Computed values

ZrZn3 in P63/mmc by r2SCAN meta-GGA => density 7.45 g/cm³, energy above competing phases -4 meV/atom, cohesive energy 2.85 eV/atom, states at Fermi level 0.42 per eV per atom
LaNi2Ir3 in P6/mmm by DFT (PBEsol) => density 14.48 g/cm³, energy above competing phases -17 meV/atom, states at Fermi level 0.83 per eV per atom
MgCd2TeSe2 in Cmc21 by r²SCAN+rVV10 => volume 30 Å³ per atom
(010) La2Ru3Ge5 surface in Ibam by r2SCAN meta-GGA => work function 3.8 eV
In2AlN3 in Cmc21 by r2SCAN meta-GGA => theoretical least direct gap 1.36 eV
Zr4TlB7 in P-6m2 by r2SCAN meta-GGA => volume 12 Å³ per atom
RbY2InSe4 in R-3m by r²SCAN+rVV10 => binding energy of a hydrogen-like acceptor 76.6 meV, orbital radius of a hydrogen-like acceptor 5.9 Å, static permittivity that screens a point charge 16.0
UFe2SiC in Cmcm by r2SCAN meta-GGA => volume 14 Å³ per atom
fcc Ca by r²SCAN+rVV10 => density 1.56 g/cm³, cohesive energy 2.21 eV/atom, states at Fermi level 1.244 per eV per atom [measured: density 1.54 g/cm³ (cubic), cohesive energy 178 kJ/mol, or 1.84 eV per atom]
ScZr2Ti2N4 in C2/m by r2SCAN meta-GGA => energy of formation -1.9 eV per atom
Gd5Lu3O12 in R-3 by HSE06 hybrid DFT => theoretical band gap 5.2 eV
Li2AgSb in F-43m by HSE06 hybrid DFT => theoretical band gap 0.8 eV
Bi3InS6 in R3m by HSE06+D3 => net moment 0.0 μB per atom
(110) YZrCN surface in P4/mmm by PET-MAD, on structures that it relaxed and DFT didn't (remark: on (110), with the saddle 0.05 eV below the gas) => barrier to splitting gaseous NH3 by a learned potential, which relaxed the structures 0.00 eV
(211) B4AsP3 surface in I-42m by r2SCAN meta-GGA => surface energy 2.0 J/m²
(221) Fe3RuPd12 surface in P4/mmm by r2SCAN meta-GGA => surface energy 1.6 J/m²
Ti3IrO in Pnma, (101) surface by r2SCAN meta-GGA => surface energy 2.2 J/m²
Pb2CdS3 in P3m1 by r²SCAN+rVV10 => shear modulus 27 GPa, Young's modulus 71 GPa
NaAlO2 in Cm by r2SCAN meta-GGA => volume 12 Å³ per atom
Pb7Cr8PoO32 in P1 by r2SCAN meta-GGA => density 6.15 g/cm³, energy above competing phases 32 meV/atom, cohesive energy 4.65 eV/atom
AlB2-type NbB2 in P6/mmm by a learned potential, on slabs that it relaxed and DFT didn't => mean surface energy of the equilibrium shape, from slabs that a learned potential relaxed and DFT didn't 2.36 J/m², share of the equilibrium shape on its main form of face, from slabs that a learned potential relaxed and DFT didn't 97 %, flatness of the equilibrium shape, from slabs that a learned potential relaxed and DFT didn't 1.04, elongation of the equilibrium shape, from slabs that a learned potential relaxed and DFT didn't 1, sphericity of the equilibrium shape, from slabs that a learned potential relaxed and DFT didn't 0.89
SrCa(O2)2 in I41/amd by HSE06 hybrid DFT => theoretical least direct gap 4.75 eV
(01-11) MgCd2P2 surface in P-3m1 by r²SCAN+rVV10 => ionization potential 4.5 eV
(10-10) wurtzite BeTe surface, atoms: as cut by r²SCAN+rVV10 => semilocal ionisation energy 4.96 eV, semilocal electron affinity 2.45 eV
Ba7Rh2Bi in Cmc21 by r²SCAN+rVV10 => volume 41 Å³ per atom
TlMg12Zn3Se16 in I-43m, (110) surface by r2SCAN meta-GGA => surface energy 0.5 J/m²
HfFe3Al2 in P-3m1 by r2SCAN meta-GGA => energy of formation -0.2 eV per atom
Mn2Co3Ge in P-3m1, (11-20) surface by r2SCAN meta-GGA => work function 4.5 eV
CsLiScIn3 in P4/nmm by r²SCAN+rVV10 => shear modulus 5 GPa, Young's modulus 13 GPa
RbKNaGaCl6 in P21 by HSE06 hybrid DFT => theoretical band gap 5.1 eV
Cs3BO3 in R-3c by r2SCAN meta-GGA => energy of formation -2.0 eV per atom
(20-1) Na4Li3Ag2Mg3Te8 surface in P1 by r2SCAN meta-GGA (remark: may be polar) => surface energy 0.3 J/m²